Computed values

Q: What does optPBE-vdW give for orthorhombic Al$_{2}$Pt$_{2}$Co$_{10}$WNb (space group Imm2) (remark: doubtful: it includes the strain energy of another functional's geometry)?
A: The mixing enthalpy with respect to Amm2 NbCo$_{5}$PtAl and Amm2 WCo$_{5}$PtAl is -5.743 meV atom⁻¹.